{"compound": "orthorhombic Mg1 O4 Sc1 Sm1", "space_group": "Pnma", "method": "DFT-r2SCAN", "density [g/cm³]": 5.76, "energy above competing phases [meV/atom]": 83}
{"compound": "monoclinic O7 Rb4 V2", "space_group": "C2/m", "method": "DFT-r2SCAN", "density [g/cm³]": 3.57, "energy above competing phases [meV/atom]": 25, "cohesive energy [eV/atom]": 4.91}
{"compound": "Cu2ZnB2S5", "space_group": "P21", "system": "no spin", "method": "DFT-r2SCAN", "density [g/cm³]": 3.96, "cohesive energy [eV/atom]": 4.14}
{"compound": "hexagonal As1 H1 Hf1", "space_group": "P63/mmc", "method": "DFT-PBE", "density [g/cm³]": 10.22, "cohesive energy [eV/atom]": 4.61}
{"compound": "monoclinic Cd1 Hg2 O2", "space_group": "C2/m", "method": "DFT-r2SCAN", "density [g/cm³]": 10.53, "energy above competing phases [meV/atom]": 18, "cohesive energy [eV/atom]": 2.20}
{"compound": "orthorhombic Mg1 S4 Si1 Sr1", "space_group": "Ama2", "method": "DFT-PBE", "density [g/cm³]": 2.64, "energy above competing phases [meV/atom]": -3, "cohesive energy [eV/atom]": 4.21}
{"compound": "trigonal Cl2 Co2 O1", "space_group": "P-3m1", "method": "r²SCAN+rVV10", "density [g/cm³]": 4.45, "energy above competing phases [meV/atom]": 161, "cohesive energy [eV/atom]": 4.07}
{"compound": "monoclinic copper germanium selenide", "space_group": "Pm", "method": "DFT-PBE", "density [g/cm³]": 5.33, "energy above competing phases [meV/atom]": 68, "cohesive energy [eV/atom]": 3.29, "states at Fermi level [per eV per atom]": 0.34, "measured": "Cu2GeSe3 (tetragonal): density 5.57 g/cm³ (directly measured)"}
{"compound": "cubic rubidium chloride", "space_group": "Pm-3m", "method": "r²SCAN+rVV10", "density [g/cm³]": 3.42, "energy above competing phases [meV/atom]": -357, "cohesive energy [eV/atom]": 3.35, "measured": "RbCl (Fm-3m): density 2.82 g/cm³ (298 K), cohesive energy 3.35 eV per atom (from formation heats)"}
{"compound": "trigonal F7 Ge1 Li1 Mn1", "space_group": "P3", "method": "r²SCAN+rVV10", "density [g/cm³]": 3.98, "energy above competing phases [meV/atom]": 33, "cohesive energy [eV/atom]": 4.42}
{"compound": "CaIr", "space_group": "Pm-3m", "method": "DFT-PBE", "density [g/cm³]": 9.72, "cohesive energy [eV/atom]": 4.63, "states at Fermi level [per eV per atom]": 0.54}
{"compound": "ThOsIrSi2", "space_group": "P4/nmm", "method": "DFT-r2SCAN", "density [g/cm³]": 12.81, "energy above competing phases [meV/atom]": 13, "cohesive energy [eV/atom]": 7.09, "states at Fermi level [per eV per atom]": 0.48}